Computed values

DFT (PBEsol) run on In4BiTe2 (I41/amd), Sb_Bi center, 1 out of 4 finished: theoretical energy separation between the highest filled and lowest empty states = 0.000 eV
r2SCAN+D3(BJ) run on La8PtAu2 (110) (C2/m), d_slab = 15.0 Å finished: work function φ = 2.7 eV
r2SCAN meta-GGA run on KLaTi2O6 (Imm2), Zr_La center, 1 out of 4 (remark: doubtful) finished: net μ_spin per cell = 0.479 μ_B, largest atomic spin magnetic moment = 0.055 μ_B
DFT (PBEsol) run on ordered In0.5Ga0.5BAs2 (P1) (remark: doubtful: it relaxed to a cell whose proportions differ from the given one's by over 8%) finished: incompressibility = 89 GPa
r2SCAN meta-GGA run on KLaFe2O6 (P4/mmm), neutral V_O center (site 2 of 3), 40-atom supercell, referenced to the pure elements finished: formation enthalpy = 1.5 eV
HSE06 hybrid DFT run on Zn2Ge2P3Sb (C2) finished: formation energy = -0.2 eV per atom
r2SCAN+SOC run on ordered TaW4.5Mo0.5 (I4/mmm) finished: D(E) averaged from about 0.4 eV below to about 0.4 eV above E_F = 0.359 states/eV per atom
r2SCAN+D3(BJ) run on RhTeBr, sheet finished: E_vac − E_CBM = 4.3 eV